{"formula": "Al7Sn2GeSiSb7", "sg": "P3m1", "xc": "Boltzmann equation in r2SCAN+rVV10", "κph anisotropy ratio (max/min, 300 K, r2SCAN-BTE)": 1.65, "worst-direction phonon thermal conductivity kph at 300 K (Boltzmann transport, r2SCAN) [W/(m K)]": 22.02, "average phonon linewidth-to-frequency ratio at 300 K from the Boltzmann transport equation with r2SCAN [%]": 0.32, "average lattice thermal conductivity at 300 K (r2SCAN+rVV10) [W/(m K)]": 31.6}